DFT results

* tetragonal Hg4S2SeTe (space group P-4m2): PET-OMAD-S (machine-learned potential) formation energy per atom -0.16 eV atom⁻¹
* cubic NbHfSrNaO6 (space group F-43m): DFT (PBEsol) formation energy per atom -3.01 eV atom⁻¹
* rhombohedral BAl4PSb4 (space group R3m): MACE-MPA-0 (machine-learned potential) formation energy per atom -0.03 eV atom⁻¹
* Mg2Pt9Pd (space group P4/mmm): hybrid DFT (HSE06) formation energy per atom -0.49 eV atom⁻¹
* tetragonal Ni2BaSb2 (space group I4/mmm): SevenNet-0 (machine-learned potential) formation energy per atom -0.56 eV atom⁻¹
* hexagonal PbZnCe (space group P6_3/mmc): DFT (PBEsol) formation energy per atom -0.26 eV atom⁻¹
* trigonal Cu5Ag4Ru (space group P3m1): MS-PBEl (remark: doubtful: it includes the strain energy of another functional's geometry) formation energy per atom 0.19 eV atom⁻¹
* tetragonal Al5CuPtAg (space group P4mm): DFT (PBEsol) formation energy per atom -0.29 eV atom⁻¹
* tetragonal BiGaIr2Nb2 (space group I-42d): vdW-DF2 formation energy per atom -0.34 eV atom⁻¹
* Ta5Cr4 (space group I4/mmm): SevenNet-0 (machine-learned potential) formation energy per atom 0.02 eV atom⁻¹
* monoclinic Al4Pd2CaSrSi2 (space group C2): DFT (r2SCAN) formation energy per atom -0.60 eV atom⁻¹
* InGa2S3 (space group C2/m): optPBE-vdW formation energy per atom -0.66 eV atom⁻¹